Simulation summary

We ran harmonic transition-state theory on RPBE//rev-vdW-DF2 on the reaction Co(EtCp)2* → Co(cyclo[C(CHCH3)CHCHCHCH])(EtCp)* + H* on Si-terminated CoSi2(111) precovered with 2.7 N(CH3)2 per nm² (lateral cell area: 1.49 nm²) (remark: may be too fast, as any rise to the separated fragments isn't counted; the reactant is unbound in this method, so this means little) and found that its log10 kf(200 °C) in s⁻¹ is 1.9, its log10 kf(300 °C) in s⁻¹ is 3.8 and its log10 kf(400 °C) in s⁻¹ is 5.2.
We ran harmonic transition-state theory on optB88-vdW//rev-vdW-DF2 on *CH3CH2OH → *CH2CH2OH + *H on PF3*-precovered Ru(0001), 2.9 PF3* nm⁻² (lateral cell area: 1.02 nm²) (remark: the same calculation in rev-vdW-DF2 missed its lab check on clean surfaces' barriers) and found that its log10 kf(200 °C) in s⁻¹ is 5.9, its log10 kf(300 °C) in s⁻¹ is 7.0, its log10 kf(400 °C) in s⁻¹ is 7.8 and its log10 of the site-normalized backward rate constant in s⁻¹ at unit coverages, 300 °C is 6.6.
We ran harmonic transition-state theory on RPBE//rev-vdW-DF2 on the reaction Rh(C2H4)2(Cp)* → Rh(cyclo[CCHCHCHCH])(C2H4)2* + H* on Rh(211) precovered with 11.2 H per nm² (lateral cell area: 1.78 nm²) (remark: an adsorbate's ring lies on the surface, and has nearly left its metal; an adsorbed state may be short-lived; may be too fast, as any rise to the separated fragments isn't counted; the reactant is unbound in this method, so this means little) and found that its log10 kf(200 °C) in s⁻¹ is 4.8, its log10 kf(300 °C) in s⁻¹ is 6.2 and its log10 kf(400 °C) in s⁻¹ is 7.2.
We ran harmonic transition-state theory on rev-vdW-DF2 on the reaction CH3C(CH3)NCHCH* → CH3CCH3* + CHCHN* on Al-terminated NiAl(100) (remark: this method missed its lab check on barriers) and found that its log10 kf(200 °C) in s⁻¹ is 5.3, its log10 kf(300 °C) in s⁻¹ is 6.6, its log10 kf(400 °C) in s⁻¹ is 7.6 and its log10 of the site-normalized backward rate constant in s⁻¹ at unit coverages, 300 °C is -0.2.
When MoF5(ads) → MoF4(ads) + F(ads) on Mo(110) at a Zn precoverage of 14.3 nm⁻² (lateral cell area: 1.12 nm²) is calculated with harmonic transition-state theory on RPBE//rev-vdW-DF2 (remark: the barrier may be too high, as the path starts above the reactants' lowest state; may be too fast, as any rise to the separated fragments isn't counted), the log10 kf(200 °C) in s⁻¹ is 13.0, the log10 kf(300 °C) in s⁻¹ is 13.1, the log10 kf(400 °C) in s⁻¹ is 13.1 and the log10 of the reaction probability per gas-surface collision at 300 °C is -5.6.
When Ir(CH2CHCH2)2* + O* -> Ir(CH2CHCH2)* + CH2CH(CH2)O* on Ir (100) is calculated with harmonic transition-state theory on rev-vdW-DF2 (remark: this method missed its lab check on barriers; only an estimate, as no saddle converged), the log₁₀(k1/s⁻¹), forward step, per site with θ = 1 for each adsorbed reactant, T = 200 °C is -17.1, the log₁₀(k1/s⁻¹), forward step, per site with θ = 1 for each adsorbed reactant, T = 300 °C is -11.6, the log₁₀(k1/s⁻¹), forward step, per site with θ = 1 for each adsorbed reactant, T = 400 °C is -7.7 and the log10 of the site-normalized backward rate constant in s⁻¹ at unit coverages, 300 °C is -10.1.
When bromine loss from adsorbed SiH2Br2 (SiH2Br2* → SiH2Br* + Br*) on the Si/Ti-terminated C54-TiSi2(131) slab with bulk axes a < b < c is calculated with harmonic transition-state theory on RPBE//rev-vdW-DF2 (remark: an adsorbate has partly split; it probably has a faster way to split), the log10 kf(200 °C) in s⁻¹ is 11.7, the log10 kf(300 °C) in s⁻¹ is 11.9 and the log10 kf(400 °C) in s⁻¹ is 12.0.
When the reaction AlCl* → Al* + Cl* on Al/Cu-terminated θ-CuAl2(101) is calculated with harmonic transition-state theory on rev-vdW-DF2 (remark: this method missed its lab check on barriers), the log10 kf(200 °C) in s⁻¹ is 8.1, the log10 kf(300 °C) in s⁻¹ is 8.8, the log10 kf(400 °C) in s⁻¹ is 9.3, the log10 of the site-normalized backward rate constant in s⁻¹ at unit coverages, 300 °C is 9.1 and the log10 of the reaction probability per gas-surface collision at 300 °C is 0.0.